With MACE-MPA-0 (machine-learned potential), we obtain for TiSiC2 [P-4m2] an elastic stiffness c44 of 79.63 GPa, a ν_VRH of 0.340, a longitudinal wave speed cL in a polycrystal of 8.417 km/s, a S-wave velocity of the polycrystalline material of 4.144 km/s and a θD from the mean sound velocity of 608.3 K. Calculations on K3H2F [Immm] (at 3 GPa) with DD-PBE0 yield a computed VBM–CBM gap of 7.10 eV. Calculations on B2 RhAl [Pm-3m] with PBEsol (remark: without LO-TO splitting) yield a highest optical phonon frequency at Γ of 290 cm-1. With HSE06+D3(BJ), we obtain for C4F12P2 [P-1] a lowest optical-branch frequency at the BZ center (negative for an imaginary mode) of 13.90 cm-1. With PBEsol, we obtain for LaO2 [C2/m] a computed VBM–CBM gap of 3.32 eV. With optB88-vdW, we obtain for VIr2Rh [P4/mmm] (under biaxial strain of -1% in the (110) plane) a lowest optical-branch frequency at the BZ center (negative for an imaginary mode) of 113.8 cm-1. Calculations on Sr2AuAs [Fm-3m] with LDA yield a lowest optical-branch frequency at the BZ center (negative for an imaginary mode) of 64.80 cm-1. Calculations on Sb2SO6 [C2/c] with LDA (remark: doubtful: it relaxed to a cell whose proportions differ from the given one's by over 8%) yield a reciprocal of the direction-averaged inverse hole effective mass of 1.285 m₀.